Calculated properties

amorphous In-Ga-Zn-O (In:Ga:Zn = 2:1:2), O atom (neighbours Zn at 2.01 Å (which has 5 O), In at 2.20 Å (6 O), In at 2.21 Å (6 O), In at 2.22 Å (4 O); 2.66 Å from the defect) at an O vacancy holding two H (charge 0; as two H on metals; the missing O was bonded to 3 In and 1 Zn; nearest metals In at 2.0 Å, Zn at 2.1 Å, In at 2.2 Å, In at 2.3 Å and Zn at 3.6 Å) | HSE06 ΔSCF on r2SCAN geometries (remark: not checked against measurements; a learned potential made the glass) | O 1s core-level binding energy shift relative to the O average in the defect-free film: -0.41 eV
amorphous Ga-Zn oxide (Ga:Zn = 1:2), O atom (neighbours Ga at 1.77 Å (which has 3 O), Zn at 1.98 Å (4 O), Zn at 2.04 Å (4 O); 3.35 Å from the defect) at an O vacancy (charge +2; the missing O was bonded to 1 Ga and 2 Zn; nearest metals Zn at 1.7 Å, Ga at 2.6 Å, Zn at 3.1 Å, Zn at 3.2 Å and Ga at 3.3 Å) | r2SCAN ΔSCF (remark: not checked against measurements; a learned potential made the glass; without the cell's charged background, about 0.2 eV higher per unit of positive charge) | O 1s core-level binding energy shift relative to the O average in the defect-free film: 0.55 eV
β-Si3N4(0001) (6.0 NH2/nm², 6.0 NH/nm²), O atom (in C5H4F3O2, which has no bond to the surface; bonded to C; accepting 2 H bonds from N; one of 2 alike) of reacted trifluoroacetylacetone (enol) (split into C5H4F3O2 (with no bond to the surface) and H (on N)), surface concentration Γ = 0.67 nm⁻² | HSE06 ΔSCF on r2SCAN+rVV10 geometries (remark: not checked against measurements; other products may be lower) | core-level O 1s binding-energy shift (relative to O bonded to C in gaseous Htfac): -3.10 eV
amorphous HfO2 on amorphous In3GaZn2O8, O atom (bonded to 1 O at 1.45 Å and 2 Hf at 2.05 to 2.23 Å; bonded to the added O; 0.9 Å into the amorphous HfO2 from the interface) at interstitial O (charge 0; 1.0 Å into the amorphous HfO2 from the interface) in a stack | HSE06 ΔSCF (remark: atoms' shifts narrowly missed their lab check; one small model of the interface) | core-level shift (CLS) of O 1s from its mean binding energy inside the pristine (defect-free) amorphous HfO2: 1.91 eV